DFT results

polar orthorhombic (Pca21) HfO2 with La on 12.5% of the cation sites and F on 6.25% of the anion sites (stress-free, one quasi-random Hf28La4O60F4 cell, lowest unconstrained path found for polarization reversal in 32 formula units) was studied in r2SCAN+rVV10, where its V$_{TS}$ per cation equals 35.11 Å3 and its calculated energy gap (at the transition state) equals 4.8 eV.

Within r2SCAN+rVV10, orthorhombic antipolar ZrO$_{2}$ (space group No. 61, Pbca) containing barium on 3.12% of its cation sites and charge-balancing oxygen vacancies on 1.56% of its O sites (-1% biaxial strain relative to the polar phase's (111) plane, lowest-energy orientation for this phase, one Zr$_{31}$BaO$_{63}$ SQS cell) is found to have a volume per cation of 33.76 Å3 and a mean biaxial stress (tension positive) of -2.3 GPa.